Compound; Space group; Method; Result
YBi3O6; R-3, #148; r2SCAN shifted to the HSE06 gap; "n(0) 2.24; optical permittivity ε_opt 5.03; index of refraction n for 589 nm light 2.34; birefringence in the long-wavelength limit 0.060; optical anisotropy Δn (589 nm) 0.090; Vd 17"
Ag2CdSiSe4; I-42m, #121; r2SCAN+rVV10; "main component Vzz of the EFG tensor at Se 24.0 ×10²¹ V/m²; asymmetry parameter η of the Se EFG tensor 0.51"